Computed values

LAK on r²SCAN geometries gives a Zn atom (bonded to 4 O; 3.11 Å from the defect) at an O vacancy (charge +2; the missing O was bonded to 1 In, 1 Ga and 1 Zn; nearest metals Zn at 2.0 Å, In at 2.3 Å, Ga at 2.5 Å, Zn at 3.1 Å and In at 3.3 Å) in non-crystalline InGaZnO₄ formed by cooling at 270 kelvin per picosecond (remark: such values missed their lab check; a learned potential made the glass) a quadrupole coupling C_Q of ⁶⁷Zn of 19.7 MHz.